antipolar orthorhombic (Pbca) ZrO2 with Y on 6.25% of the cation sites and Ta on 6.25% of the cation sites, clamped to the polar phase's (001) plane at 0% biaxial strain, in its own lowest orientation, one quasi-random Zr28Y2Ta2O64 cell by DFT-PBEsol (remark: not checked against measurements) -> min(a<sub>pc</sub>, b<sub>pc</sub>, c<sub>pc</sub>) 5.033 angstrom, intermediate pseudocubic lattice constant 5.059 angstrom, longest pseudocubic axis 5.260 angstrom
aqueous cleavage of the Ge-Si bond of GeH-Si at a corner of a ten-atom cage cut from silicon and capped with H, as on a (111) face, with Si elsewhere (a cluster model of SiGe) by F⁻, direct reaction in 1 M etchant without forming an adduct, 3 extra explicit solvent waters by ωB97M-V/SMD//B3LYP-D4 (remark: this method missed its lab check; ωB97M-V's barriers for Ge and SiGe are far above those from measured etch rates) -> electronic part (gas phase) of the Gibbs activation barrier at 25 °C 25.9 kJ mol⁻¹, continuum solvation contribution to the Gibbs energy of activation at 25 °C 93.7 kJ mol⁻¹, zero-point energy contribution to the Gibbs free energy of activation at 25 °C -7.9 kJ mol⁻¹, finite-temperature enthalpy correction to the Gibbs free energy barrier (without ZPVE) at 25 °C 0.2 kJ mol⁻¹, −TΔS‡ at 25 °C 57.3 kJ mol⁻¹
Y adatom on free-standing 1H-MoSe<sub>2</sub> monolayer with a Mo monovacancy by rev-vdW-DF2 on r2SCAN+rVV10 geometries (remark: not checked against measurements; leaving the opening costs more) -> penetration barrier through the sheet from the most stable site 3.97 eV
amorphous In-Ga-Zn oxide (In:Ga:Zn = 3:1:2), O atom (bonded to 2 In and 1 Zn; 3.77 Å from the defect) at an O vacancy (charge +2; the missing O was bonded to 1 In, 1 Ga and 2 Zn; nearest metals Zn at 2.0 Å, Zn at 2.3 Å, In at 2.6 Å, Ga at 2.6 Å and In at 3.3 Å) by LAK on r2SCAN geometries (remark: such values missed their lab check; a learned potential made the glass) -> ¹⁷O quadrupole coupling constant (C_Q) 5.11 MHz
Cu (111), bare, full inhibitor layer of butylsilane (bound by SiH3(nBu) → SiC4H11* + ½ H2), surface cell area 1.48 nm², 6.1 molecules nm⁻² by r2SCAN+rVV10 (remark: this method missed its lab check on layers' densities and losses; a denser layer of further products may form) -> mean reaction energy per molecule -1.10 eV, reaction energy for re-adsorption of the most weakly bound molecule -1.26 eV
NiAl in #221, cleavage on the (111) plane, fracture surfaces ending in Ni and Al layers respectively, originally 0.83 Å apart by DFT (r2SCAN) -> unrelaxed E<sub>sep</sub> (opening δ = 0.15 Å) 0.126 J m⁻², unrelaxed E<sub>sep</sub> (opening δ = 0.3 Å) 0.432 J m⁻², unrelaxed E<sub>sep</sub> (opening δ = 0.45 Å) 0.830 J m⁻², unrelaxed E<sub>sep</sub> (opening δ = 0.6 Å) 1.268 J m⁻², unrelaxed E<sub>sep</sub> (opening δ = 0.8 Å) 1.847 J m⁻², unrelaxed E<sub>sep</sub> (opening δ = 1.05 Å) 2.511 J m⁻²
a-In–Ga–Zn–O with cation ratio In:Ga:Zn = 2:1:1, In atom (bonded to 5 O; 2.59 Å from the defect) at interstitial H (charge +1; as a hydroxyl; nearest metals Zn at 2.6 Å, In at 2.6 Å, In at 2.6 Å, Zn at 3.0 Å and Ga at 3.0 Å) by DFT (r2SCAN) (remark: such values missed their lab check, which had only other elements; a learned potential made the glass; the sign means little, as η is near 1) -> nuclear quadrupole interaction constant C_Q(¹¹⁵In) -131 MHz, asymmetry η<sub>Q</sub> of the quadrupole coupling tensor 0.92
D022 Al3Hf(112) under a thin melt-quenched TiN layer, areal atomic density of layer 45 nm⁻², 2 samples averaged, 116 Å² periodic surface cell by PBEsol+SOC + Boltzmann transport (remark: the same calculation in r2SCAN missed its lab check on pure metals; a learned potential made the layer; so thin a layer can crystallize, which makes the result depend on the cell) -> complement of the specularity parameter, 1 - p (0 for specular scattering) 0.891, thickness-normalized surface resistivity contribution, Δρ·t per surface, thick film, current-direction average 23.82 μΩ cm nm, resistivity size-effect coefficient per surface, Δρ × t, thick-film limit, transport along [11-1] 28.31 μΩ cm nm, resistivity size-effect coefficient per surface, Δρ × t, thick-film limit, transport along [1-10] 19.32 μΩ cm nm
amorphous In-Ga-Zn oxide (In:Ga:Zn = 2:1:2), Zn atom (bonded to 5 O; 3.64 Å from the defect) at interstitial H (charge -1; as H on metal; nearest metals Ga at 1.7 Å, Ga at 1.8 Å, In at 2.7 Å, Zn at 3.0 Å and Ga at 3.3 Å) by DFT (r2SCAN) (remark: such values missed their lab check; a learned potential made the glass; usually not the lowest form at this charge) -> C_Q (e²qQ/h) of ⁶⁷Zn -15.5 MHz, asymmetry η<sub>Q</sub> of the quadrupole coupling tensor 0.27
NbSi<sub>2</sub> in #180, free-standing 0.22 nm thick (0001) film, 1 ML thick by RPBE on rescaled r2SCAN geometries -> Fermi-level DOS per atom 1.66 states/(eV atom)
β-Ga<sub>2</sub>O<sub>3</sub>, substitutional W impurity at the Ga site, charge +2, spin 1/2, on the Ga site with 6 O at a mean 2.00 Å, about Cs symmetry, nucleus: O with 1 W at 1.91 Å and 2 Ga at 1.93 Å, 1.91 Å from the atom with the most spin by hybrid DFT (HSE06) -> principal component of A(¹⁷O) with the smallest absolute value 0.03 MHz, oxygen-17 hyperfine interaction tensor eigenvalue with the middle absolute value 2.33 MHz, ¹⁷O HFC principal value A<sub>ii</sub> (greatest in magnitude) 6.31 MHz, core-polarization contribution to the ¹⁷O isotropic hyperfine coupling constant -2.40 MHz
interstitial O in amorphous In-Zn oxide (In:Zn = 5:1), at a site where it rests at charge 0 as a peroxide ion, with O bonded to In at 2.31 Å, In at 2.36 Å, In at 2.42 Å, and O bonded to Zn at 2.06 Å, In at 2.20 Å, In at 2.39 Å, Fermi level at the conduction band minimum, against ½O2 by HISS (remark: a learned potential made the glass; not checked against measurements, and a related check on crystals missed; one site in one model) -> E<sub>f</sub> (q = 0) 0.14 eV, E<sub>f</sub> (q = -2) -1.32 eV